r2SCAN run on Ta2ReOs (Fm-3m) finished: bulk modulus K = 305 GPa
r2SCAN run on Ho2AuIn3 (P3m1) finished: rigidity modulus = 43 GPa, modulus of elasticity = 109 GPa
r2SCAN run on intermetallic Tb2Ni2Al (Cmmm) (remark: 4f moments left out) finished: magnetic moment = 0.00 μB/atom
r2SCAN run on monoclinic TiO finished: rigidity modulus = 122 GPa, modulus of elasticity = 305 GPa
r2SCAN run on YTiSbO6 (P312) finished: theoretical E_gap = 3.40 eV
r2SCAN+rVV10 run on intermetallic Sc3Ir2In3 (P-62m) finished: enthalpy of formation = -0.75 eV atom⁻¹
derived from HSE06, and from a hydrogen-like model (on r2SCAN+rVV10's band mass), and from the study of a defect (r2SCAN+rVV10, against HSE06's band edges) run on Sb2Se2S (R-3m), zirconium atom occupying an antimony lattice site finished: formation energy of the ionised zirconium dopant for a Fermi level at the conduction band edge = 0.41 eV
r2SCAN run on SrLaPtAs2 (strontium lanthanum platinum arsenide) (C2/m) finished: enthalpy of formation = -1.35 eV atom⁻¹
r2SCAN run on intermetallic Sc4Mg3Zn (P4/mmm) finished: E_surf for the lowest-energy termination of the most easily formed face = 0.77 J/m², Φ (lowest-energy face, lowest-energy termination) = 3.38 eV
r2SCAN+U+rVV10 run on Mn3(SeO3)4 (P-1) finished: bulk modulus K = 29 GPa
r2SCAN run on intermetallic Pd3PtBi4 (Cm), (001) facet finished: surface energy per unit area = 0.45 J/m²
r2SCAN run on LaCu2Si2 (lanthanum copper silicide) (I4/mmm) finished: rigidity modulus = 73 GPa, modulus of elasticity = 180 GPa